First-principles data

r2SCAN with a full core hole predicts that an O atom (neighbours Ga at 1.80 Å (which has 4 O), In at 2.17 Å (5 O), In at 2.29 Å (5 O)) in low-density non-crystalline InGaZnO₄ (mass density 4.75 g/cm³) (defect-free, quenched sample 6, 1 eV broadening, energy scale calibrated to ZnO's measured peak) (remark: not checked against measurements; a learned potential made the glass) has an oxygen K-edge photoabsorption cross section at peak 1 of 3 of 1.03 Mb, an O K-edge absorption cross section at the 2nd of 3 peaks of 0.80 Mb and an O K-edge XAS peak height (absolute cross section, 3rd of 3 peaks) of 0.39 Mb. r2SCAN with half a core hole predicts that an O atom (neighbours Ga at 1.81 Å (which has 4 O), Zn at 1.87 Å (4 O), Zn at 2.07 Å (5 O); 2.63 Å from the defect) at an O vacancy (charge +2; the missing O was bonded to 2 Ga and 2 Zn; nearest metals Ga at 2.2 Å, Zn at 2.4 Å, Zn at 2.5 Å, Ga at 2.6 Å and Ga at 3.2 Å) in amorphous gallium-zinc oxide (1:1 Ga:Zn) (1 eV broadening, energy scale calibrated to ZnO's measured peak) (remark: not checked against measurements; a learned potential made the glass) has an oxygen K-edge photoabsorption cross section at peak 1 of 3 of 1.12 Mb, an O K-edge absorption cross section at the 2nd of 3 peaks of 0.61 Mb and an O K-edge XAS peak height (absolute cross section, 3rd of 3 peaks) of 0.49 Mb. LAK with a full core hole on r2SCAN geometries predicts that an O atom (neighbours Ga at 1.95 Å (which has 5 O), In at 2.13 Å (6 O), In at 2.16 Å (6 O), In at 2.22 Å (6 O)) in amorphous In-Ga oxide (In:Ga = 2:1) (defect-free, quenched sample 7, 1 eV broadening, energy scale calibrated to ZnO's measured peak) (remark: not checked against measurements; a learned potential made the glass) has an oxygen K-edge photoabsorption cross section at peak 1 of 3 of 0.94 Mb, an O K-edge absorption cross section at the 2nd of 3 peaks of 0.71 Mb and an O K-edge XAS peak height (absolute cross section, 3rd of 3 peaks) of 0.78 Mb. LAK with a full core hole on r2SCAN geometries predicts that an O atom (of a hydroxyl; neighbours Zn at 2.01 Å (which has 4 O), Ga at 2.19 Å (5 O), In at 2.21 Å (6 O); H at 0.980 Å; 0.98 Å from the defect) at interstitial H (charge +1; as a hydroxyl; nearest metals Zn at 2.3 Å, In at 2.3 Å, Zn at 2.4 Å, Ga at 2.7 Å and Zn at 3.0 Å) in amorphous phase of In-Ga-Zn-O with 2:1:3 cation stoichiometry (1 eV broadening, energy scale calibrated to ZnO's measured peak) (remark: not checked against measurements; a learned potential made the glass) has an oxygen K-edge photoabsorption cross section at peak 1 of 4 of 0.97 Mb, an O K-edge absorption cross section at the 2nd of 4 peaks of 0.96 Mb, an O K-edge XAS peak height (absolute cross section, 3rd of 4 peaks) of 0.97 Mb and a peak absorption cross section σ_peak at the oxygen K edge (4th peak out of 4) of 0.45 Mb. r2SCAN with half a core hole predicts that an O atom (neighbours Ga at 1.81 Å (which has 4 O), Ga at 2.03 Å (6 O), In at 2.20 Å (5 O)) in amorphous indium-gallium oxide (1:5 In:Ga) (defect-free, quenched sample 1, 1 eV broadening, energy scale calibrated to ZnO's measured peak) (remark: not checked against measurements; a learned potential made the glass) has an oxygen K-edge photoabsorption cross section at peak 1 of 3 of 1.32 Mb, an O K-edge absorption cross section at the 2nd of 3 peaks of 0.92 Mb and an O K-edge XAS peak height (absolute cross section, 3rd of 3 peaks) of 0.71 Mb.